DFT results

Within PBEsol+DMFT, Hf2MnOs3 (R-3m) (lattice fixed to that of Hf2MnFe3) is found to have a max. long-lived d moment (PM state) of 0.887 μ_B, a maximum instantaneous local moment of a d shell of 2.178 μ_B and a quasiparticle mass enhancement 1/Z of 1.417. MnGa4 (Im-3m) (under biaxial strain of +2% in the (110) plane) was studied in PBEsol+DMFT (remark: not the ground state), where its max. long-lived d moment (PM state) equals 0.670 μ_B, its maximum instantaneous local moment of a d shell equals 2.001 μ_B and its quasiparticle mass enhancement 1/Z equals 1.693. Nb2CoIrCu8 (P-4m2) (lattice fixed to that of Nb2CoIrNi8) was studied in PBEsol+DMFT, where its max. long-lived d moment (PM state) equals 0.258 μ_B, its maximum instantaneous local moment of a d shell equals 1.762 μ_B and its quasiparticle mass enhancement 1/Z equals 1.166. Ta2Ni2AlIn (P-4m2) (lattice fixed to that of Ta2Pt2AlIn) was studied in PBEsol+DMFT, where its max. long-lived d moment (PM state) equals 0.008 μ_B and its maximum instantaneous local moment of a d shell equals 1.060 μ_B. Within PBEsol+DMFT, MnMoCo6Ga4 (I4/mmm) is found to have a max. long-lived d moment (PM state) of 3.305 μ_B and a maximum instantaneous local moment of a d shell of 3.521 μ_B. Within PBEsol+DMFT, B19 VPt (P = 10 GPa) is found to have a max. long-lived d moment (PM state) of 0.410 μ_B, a maximum instantaneous local moment of a d shell of 1.942 μ_B and a quasiparticle mass enhancement 1/Z of 1.429. Within PBEsol+DMFT, KMn2Br7 (Cmmm) (remark: not the ground state) is found to have a max. long-lived d moment (PM state) of 4.214 μ_B and a maximum instantaneous local moment of a d shell of 4.304 μ_B. ScNbZr6 (P-6m2) was studied in PBEsol+DMFT, where its max. long-lived d moment (PM state) equals 0.184 μ_B, its maximum instantaneous local moment of a d shell equals 1.805 μ_B and its quasiparticle mass enhancement 1/Z equals 1.034. MnGa2Al6 (P-62m) (P-62m configuration, 0% heteroatomic pairs) was studied in PBEsol+DMFT, where its max. long-lived d moment (PM state) equals 0.253 μ_B, its maximum instantaneous local moment of a d shell equals 1.851 μ_B and its quasiparticle mass enhancement 1/Z equals 1.135. Within PBEsol+DMFT, Na2SrMnP2O8 (P-3m1) is found to have a max. long-lived d moment (PM state) of 4.848 μ_B and a maximum instantaneous local moment of a d shell of 4.863 μ_B. Within PBEsol+DMFT, Lu2Fe2O3Se2 (I4/mmm) (lattice fixed to that of Pr2Fe2O3Se2) is found to have a max. long-lived d moment (PM state) of 3.762 μ_B and a maximum instantaneous local moment of a d shell of 3.797 μ_B. Within PBEsol+DMFT, Mn2In3 (P4/m) (remark: not the ground state) is found to have a max. long-lived d moment (PM state) of 3.640 μ_B and a maximum instantaneous local moment of a d shell of 3.755 μ_B.